DFT results

1. [CuBr(H2O)4]⁺ in aqueous solution, square pyramidal, doublet: B3LYP-D4/C-PCM with 12 explicit outer waters mean bond length from Cu to Br 2.504 Å, mean bond length from Cu to water 2.074 Å, number of hydrogen bonds donated to the outer waters 8, number of hydrogen bonds accepted from the outer waters 5